a single Cu adatom at a close-packed step, with Ta in every second site of its edge, of Cu(100) by transition-state theory on PBEsol (remark: the same calculation in r2SCAN+rVV10 missed its lab check on barriers; the added element's arrangement is assumed) → periphery-diffusion hopping rate per path along the foot of the step at 25 °C 1.4e+08 s⁻¹, periphery-diffusion hopping rate per path along the foot of the step at 100 °C 1.1e+09 s⁻¹, periphery-diffusion hopping rate per path along the foot of the step at 250 °C 1.1e+10 s⁻¹, periphery-diffusion hopping rate per path along the foot of the step at 400 °C 3.8e+10 s⁻¹
one adsorbed Rh atom at an A-type step (square microfacet) of Rh(111) with an alternating Rh–Zn step edge by transition-state theory on PBEsol (remark: the same calculation in r2SCAN+rVV10 missed its lab check on barriers; the added element's arrangement is assumed) → periphery-diffusion hopping rate per path along the foot of the step at 25 °C 0.0063 s⁻¹, periphery-diffusion hopping rate per path along the foot of the step at 100 °C 6.2 s⁻¹, periphery-diffusion hopping rate per path along the foot of the step at 250 °C 16000 s⁻¹, periphery-diffusion hopping rate per path along the foot of the step at 400 °C 1.3e+06 s⁻¹